LiAlPI [R3m, #160] by PBE => density of states within about 0.4 eV of the Fermi level 0.189 states/eV per atom
InGaAl2Sb4 [P222], Cd substituting for In, 25% Cd by r2SCAN => density of states within about 0.4 eV of the Fermi level 0.333 states/eV per atom